Calculated properties

an O vacancy with added 2 H near the interface of amorphous ZrO2 on amorphous Al2O3, 0.1 Å into the amorphous Al2O3 from interface 1 / r2SCAN (remark: one site in one model; a nearby site is lower; a lower state of another sort isn't counted; the same calculation in HSE06 missed its lab check) / transition level above valence band of amorphous ZrO2 (+2/0) 2.66 eV
oxygen-vacancy–nitrogen complex near the interface of an amorphous ZrO$_2$ film on amorphous SiO$_2$, 1.2 Å into the amorphous ZrO2 from interface 1 / TASK (remark: one site in one model; a metastable level in HSE06; the defect moves or rebonds away from this site; includes a wider rearrangement of the stack; an unsure charge correction; the same calculation in HSE06 missed its lab check) / transition level above valence band of amorphous ZrO2 (+4/+3) 2.78 eV / transition level above valence band of amorphous ZrO2 (+3/+2) 1.11 eV